Computed values

## (101) surface of α-cristobalite SiO₂ with a single-silanol density of 4.9 nm⁻², O atom (in H5O3Si2; bonded to O and Si; accepting an H bond from O) of the adsorbed product of the step O-SiH2(SiH3)* + O3 → O-SiH(SiH3)(OOOH)* (earlier: Si3H8 binds at O-H and loses SiH3 as SiH4), coverage 0.61 per nm²
r²SCAN on r²SCAN+rVV10 geometries results
remark: the product may have lower forms; less sure, as electrons probably drifted into a level that the hole pulls down
Q_Bader of O (final state, incl. core-hole charge): -0.50 e
number of electrons gained by the adsorbate on core-hole formation from Bader analysis, which overestimates the charge transfer: 0.11

## amorphous In-Zn oxide (In:Zn = 1:5), In atom (bonded to 4 O and 1 H; to 5 O without the defect; 1.82 Å from the defect) at an O vacancy holding one H (charge -1; as H on metal; the missing O was bonded to 1 In and 3 Zn; nearest metals Zn at 1.7 Å, Zn at 1.9 Å, In at 2.1 Å, Zn at 2.6 Å and Zn at 2.9 Å)
r2SCAN meta-GGA results
remark: such values missed their lab check, which had only other elements; a learned potential made the glass; it may ionize in a larger cell; metals trap two of the electrons, and in HSE06 such forms are almost never as stable as charge +1
¹¹⁵In quadrupolar coupling constant C_Q: -317 MHz
EFG asymmetry parameter η: 0.63

## H-covered InN(0001), reaction InCH3(g) + H* → InH(CH3)* (insertion in a surface bond) at a surface In atom, H on three top atoms in four, 1.30 nm² cell
r²SCAN+rVV10 results
remark: not checked against measurements
adsorption energy before reaction (negative if bound): -2.39 eV

## commensurately strained Al₀.₂₅Ga₀.₇₅N on (0001) GaN, Ga atom (bonded to 3 N at 1.97 to 2.08 Å and 1 Ga at 2.66 Å; 1.8 Å from the defect's centre; 6.1 Å into the GaN from the interface at the Ga face (0001) of GaN) at an N vacancy (charge -1; 6.2 Å into the GaN from the interface at the N face (000-1) of GaN) in a stack
HSE06 hybrid DFT results
remark: one small model of the interface; the alloy is an ordered stand-in
ground-state Ga partial charge from intrinsic atomic orbitals: 0.54 e